First-principles data

Task: estimate the r2SCAN molecular dynamics result for the recoil ejection of HfF from the surface of fluorinated m-HfO$_{2}$(001) (7.6 bridging F nm⁻²) (one trajectory at a recoil energy of 14.26 eV, collective outward-normal kick to HfF including bridging ligands, 4 Hf-O, 1 Hf-F and 1 F-Hf surface bonds, Hf 1.13 Å below the highest atom, 1.06 nm² cell, 0 K, departing species defined as the kicked atoms and any ligands hanging on them, excluding any that split off) (remark: may be off, as the trajectory didn't conserve energy well).
Answer: sphere-projected magnetic moment of the leaving fragment at 184.87 fs 0.00 Bohr magnetons and sphere-projected magnetic moment of the leaving fragment at 247.78 fs 0.00 Bohr magnetons

Q: What does r2SCAN molecular dynamics give for the recoil ejection of SiF3 from the surface of Si$_{0.5}$Ge$_{0.5}$(100)-(2×1):H surface (initially one H per dimer atom) with HF added at a coverage of 4.9 nm⁻² (kick along the outward normal to the group SiF3 as a whole, which has 1 Si-Ge bond to the surface and whose Si lies 1.44 Å below the highest atom, 1.22 nm² cell at 0 K, one trajectory after a recoil of 4.797 eV, the departing fragment being the kicked atoms with any ligands that hung on them, less any that have broken away) (remark: may be off, as the trajectory didn't conserve energy well)?
A: The sphere-projected magnetic moment of the leaving fragment at 16.3 fs is 0.00 Bohr magnetons, the sphere-projected magnetic moment of the leaving fragment at 31.3 fs is 0.00 Bohr magnetons, the sphere-projected magnetic moment of the leaving fragment at 49.3 fs is 0.00 Bohr magnetons, the sphere-projected magnetic moment of the leaving fragment at 68.8 fs is 0.00 Bohr magnetons, the sphere-projected magnetic moment of the leaving fragment at 92.8 fs is 0.00 Bohr magnetons and the sphere-projected magnetic moment of the leaving fragment at 124.3 fs is 0.00 Bohr magnetons.